Simulation summary

TiSiC2 in Pmm2, No. 25 was studied in r²SCAN, where its ρ equals 3.676 g/cm3, its average nearest-neighbor distance ⟨dNN⟩ equals 1.786 Å, its length of lattice vector a equals 2.579 Å, its b-axis lattice constant equals 2.986 Å, its c lattice constant equals 5.866 Å and its mean distance between the titanium site and the 2 closest atoms equals 2.143 Å.
TaSnS3Se in Pm, No. 6 was studied in HSE (remark: doubtful: it includes the strain energy of another functional's geometry), where its formation energy from the elements equals -0.67 eV/atom.
Cr2PdTe6 in P-31m, No. 162 (at a pressure of 4 GPa) was studied in OFR2, where its V/N equals 23.2 A^3/atom.
Within GGA-PBEsol, CoCu3Sn4 in P4/mmm, No. 123 is found to have a V/N of 17.2 A^3/atom.
InB3AsPSb2 in I212121, No. 24 was studied in HSE, where its calculated smallest direct gap equals 0.595 eV.
Within PBEsol+D3(BJ), CuCN in P6mm, No. 183 (remark: doubtful: it relaxed to a cell whose proportions differ from the given one's by over 8%) is found to have a reciprocal of the direction-averaged inverse hole effective mass of 1.946 m₀.
Within SevenNet-l3i5+D3(BJ) (machine-learned potential), C7H4Cl2O in P21 (remark: doubtful: it relaxed to a cell whose proportions differ from the given one's by over 8%) is found to have a formation energy from the elements of -0.20 eV/atom.
Within PET-OMat-S (machine-learned potential), MgCrRh2 in P4/mmm, No. 123 is found to have a V/N of 14.4 A^3/atom.